DFT results

crystal & space group & system & functional & remark & result \\
\hline
trigonal NiGa2S4 & P-3m1, no. 164 & nanosheet, 1-layer-thick film & rev-vdW-DF2 & doubtful: the smearing may have much effect on the result & N(E) within ~0.2 eV of EF 0.365 states/eV per atom; spin polarization ratio near the Fermi energy -25.89 %; maximum local spin moment 1.129 Bohr magnetons \\
monoclinic PdTiMoS6 & Cm, no. 8 & nanosheet, 1-layer-thick film & optB88-vdW & - & N(E) within ~0.2 eV of EF 0.231 states/eV per atom \\
B27 TiSi & - & - & DFT-LDA & - & N(E) within ~0.2 eV of EF 0.319 states/eV per atom \\
monoclinic AgPt3Au2 & C2, no. 5 & - & r2SCAN+rVV10 & - & N(E) within ~0.2 eV of EF 0.622 states/eV per atom \\
Zr2Ag & - & (001) surface slab, thickness of about 12 Å, with substitution of the outermost Zr by Ti & WC & doubtful & N(E) within ~0.2 eV of EF 0.828 states/eV per atom; spin polarization ratio near the Fermi energy 29.00 % \\
Pd (110) surface & - & film 12.3 angstroms in thickness & DFT (PBE) & - & N(E) within ~0.2 eV of EF 2.239 states/eV per atom \\
Ta2NbGe6 & C222 & - & SCAN & - & N(E) within ~0.2 eV of EF 0.375 states/eV per atom \\
orthorhombic RhCo (100) surface & Pmmn, no. 59 & film 6.5 angstroms in thickness & optB88-vdW & - & N(E) within ~0.2 eV of EF 1.635 states/eV per atom; spin polarization ratio near the Fermi energy -18.52 %; maximum local spin moment 1.815 Bohr magnetons \\
L21 Ni2MnSn (110) surface & - & film 8.4 angstroms in thickness & DFT-LDA & - & N(E) within ~0.2 eV of EF 0.689 states/eV per atom; spin polarization ratio near the Fermi energy -26.92 %; maximum local spin moment 3.653 Bohr magnetons \\
Rh & - & (11-20) film, about 8 Å thick & RPBE+SOC & - & N(E) within ~0.2 eV of EF 1.634 states/eV per atom \\
orthorhombic PdSi & - & - & DFT (PBEsol) & - & N(E) within ~0.2 eV of EF 0.238 states/eV per atom \\
Cu2Zn & C2/m & (100) surface, 15.7 Å film & DFT (PBE) & - & N(E) within ~0.2 eV of EF 0.319 states/eV per atom \\
NbAs2 & C2/m & (110) surface, 9.3 Å film & DFT-LDA & - & N(E) within ~0.2 eV of EF 0.449 states/eV per atom \\
hexagonal Y2Sc2Si3 & P-6m2, no. 187 & - & DFT (PBE) & doubtful & N(E) within ~0.2 eV of EF 0.441 states/eV per atom \\
B19 WIr & - & - & optB86b-vdW & - & N(E) within ~0.2 eV of EF 0.630 states/eV per atom; average Fermi velocity 5.402 10⁵ m/s \\
tetragonal HfNi2Si2 & I4/mmm, no. 139 & - & DFT (PBE) & - & N(E) within ~0.2 eV of EF 0.544 states/eV per atom \\
trigonal NbAlMo (11-20) surface & P3m1, no. 156 & film 11.3 angstroms in thickness & DFT (PBEsol) & - & N(E) within ~0.2 eV of EF 0.751 states/eV per atom \\
rock-salt InSe & Fm-3m & (110) surface, 4.2 Å film & PW91 & - & N(E) within ~0.2 eV of EF 0.520 states/eV per atom \\
Sr2N & R-3m & (11-20) surface, 3.8 Å film & DFT (PBE) & doubtful & N(E) within ~0.2 eV of EF 0.275 states/eV per atom \\
orthorhombic PtGe (001) surface & - & film 6.1 angstroms in thickness & DFT (PBEsol) & - & N(E) within ~0.2 eV of EF 0.507 states/eV per atom \\
tetragonal AgInSe2 (100) surface & P4/nmm, no. 129 & film 5.9 angstroms in thickness & PBE+D3(BJ) & - & N(E) within ~0.2 eV of EF 0.580 states/eV per atom \\
B1 HfN (001) surface & - & film 15.9 angstroms in thickness & DFT (PBE) & - & N(E) within ~0.2 eV of EF 0.328 states/eV per atom \\
orthorhombic ZrPtSi2 & Pmc2_1, no. 26 & - & r2SCAN meta-GGA & - & N(E) within ~0.2 eV of EF 0.462 states/eV per atom \\
tetragonal TaNiAl2 (100) surface & I-4m2, no. 119 & film 7.6 angstroms in thickness & DFT-LDA & - & N(E) within ~0.2 eV of EF 0.839 states/eV per atom \\
anti-CdI2-type Ti2O (10-10) surface & - & film 10.2 angstroms in thickness & DFT (PBE) & - & N(E) within ~0.2 eV of EF 1.210 states/eV per atom \\
trigonal HfSeTe & P3m1, no. 156 & nanosheet, 2-layer slab & rev-vdW-DF2 & - & N(E) within ~0.2 eV of EF 0.148 states/eV per atom \\
cubic ScN & - & - & AM05 & - & N(E) within ~0.2 eV of EF 0.028 states/eV per atom \\
Ru & - & (10-10) surface slab, slab thickness of about 12 Å & PW91 & - & N(E) within ~0.2 eV of EF 1.208 states/eV per atom \\
tetragonal LiTiO2 (100) surface & I4_1/amd, no. 141 & film 10.2 angstroms in thickness & DFT (PBE) & - & N(E) within ~0.2 eV of EF 0.381 states/eV per atom \\
TiCoSi & Pnma & (001) surface, 6.9 Å film & rev-vdW-DF2 & - & N(E) within ~0.2 eV of EF 1.155 states/eV per atom \\
cubic LiMg2Ag & Fm-3m, no. 225 & - & DFT (PBEsol) & - & N(E) within ~0.2 eV of EF 0.337 states/eV per atom; average Fermi velocity 10.59 10⁵ m/s \\
Cd & Fm-3m & - & DFT (PBE) & - & N(E) within ~0.2 eV of EF 0.349 states/eV per atom; average Fermi velocity 14.96 10⁵ m/s \\